First-principles data

crystal & space group & theory & result \\
\hline
Ni3Zn & Pm-3m & DFT (PBEsol) & D(E) averaged from about 0.4 eV below to about 0.4 eV above E_F 1.231 states/eV per atom; spin polarization P close to the Fermi level -34.51 %; maximum local spin moment 0.421 μB \\
WMo2ReS8 & Pmm2 & DFT (LDA) & D(E) averaged from about 0.4 eV below to about 0.4 eV above E_F 0.229 states/eV per atom \\